Calculated properties

| Compound | Symmetry | System | Functional | Remark | Result |
|---|---|---|---|---|---|
| AlIn3P2AsSb | P1 | +1% uniaxial strain along [010] | HSE06 hybrid DFT | - | maximum first-shell As–neighbour separation r_max 2.678 angstrom; average strain perpendicular to the loading direction -0.335 % |
| Ti2NbMo5 | C2/m | - | MACE-MPA-0 (machine-learned potential) | without LO-TO splitting | highest-frequency Γ mode without LO–TO splitting 279 cm⁻¹ |
| Ni2AgSn | Cmcm | - | DFT (PBEsol) | - | elastic Debye temperature θD 269.7 K |
| LiHg2BSe4 | I-4 | +1.5% biaxial strain in the (001) plane | HSE06 hybrid DFT | - | calculated electronic band gap 1.48 eV |
| Sc2HfCu | P4/mmm | - | r2SCAN meta-GGA | - | ab-plane ρ × λ 9.743 10⁻¹⁶ Ω m²; product of resistivity and electron mean free path along the c direction 18.61 10⁻¹⁶ Ω m² |
| TiPtAuLi | I-4m2 | - | DFT (PBEsol) | - | formation enthalpy -0.61 eV/atom |
| ZnGa2Te2Se2 | C2 | - | PBE0 | - | bulk modulus K 37 GPa |
| MoPt4 | I4/m | +1% biaxial strain in the (001) plane, other dimensions held | r2SCAN meta-GGA | - | lowest optical phonon frequency at Γ (imaginary shown as negative) 106.0 cm⁻¹ |
| Y2GaSi2 | P4/mbm | - | r2SCAN meta-GGA | - | ρ(300 K) 32.0 micro-ohm cm |
| SrAl2Y | Fm-3m | - | rMS-RPBEl | - | calculated electronic band gap 0.00 eV |
| L12 TiCo3 | Pm-3m | +1.5% biaxial strain in the (001) plane, other dimensions held | rSCAN | doubtful | DOS within ~0.2 eV of EF 0.853 states/eV per atom; average Fermi velocity 2.737 10⁵ m/s; electron spin polarization in an energy window around EF -92.29 %; highest spin magnetic moment among all atomic sites 1.360 μB |
| Li2LaScTe4 | P2/m | - | r²SCAN+D3(BJ) | doubtful | average ε∞ 8.019; n∞ (orientational average) 2.832 |
| Li2MgZnN2 | R3m | - | PBEsol+U | - | calculated direct gap Eg,dir 1.509 eV |
| YScInGaN4 | Pm | - | r2SCAN meta-GGA | - | electron effective mass 0.26 m₀ |
| baddeleyite-type NbNO | P21/c | +1% biaxial strain in the (010) plane | r²SCAN+D3(BJ) | without LO-TO splitting | highest-frequency Γ mode without LO–TO splitting 813 cm⁻¹ |
| CaRhMnSi2 | I-4m2 | - | PBEsol+DMFT | - | maximum dynamically screened moment of a d shell in the paramagnetic state 2.504 μB; max. instantaneous d moment 2.937 μB |